First-principles data

cobalt segregated at the Mo(110)∥TiN(001) coincidence interface, areal solute density 1/0.84 nm⁻², commensurate 12:10 surface cells, θ = 26.2°, ε(TiN) = -1.9%, -4.1% by PBEsol (remark: the same calculation in r2SCAN missed its lab check; an idealized interface, with no sites tried inside the TiN; the fracture surfaces are metastable) => Rice-Wang embrittlement energy per solute atom, signed negative for embrittlers and positive for cohesion enhancers, solute ending up on the Mo fracture surface -0.10 eV